When CaBe$_{2}$N$_{2}$ (space group P-3m1) (compare: structure) is calculated with LDA against the same structure, the total energy in the local density approximation minus that of the lower structure in the attempt's report is 36 meV/atom.
We ran LDA against the same structure on ZnAl$_{2}$Se$_{4}$ (space group Amm2) (compare: structure) and found that its total energy in the local density approximation minus that of the lower structure in the attempt's report is 43 meV/atom.
When Li$_{4}$SnS$_{4}$ (space group I-4) (compare: structure) is calculated with LDA against the same structure, the total energy in the local density approximation minus that of the lower structure in the attempt's report is 52 meV/atom.
When B20 RhSi (compare: structure) is calculated with LDA against the same structure, the total energy in the local density approximation minus that of the lower structure in the attempt's report is 10 meV/atom.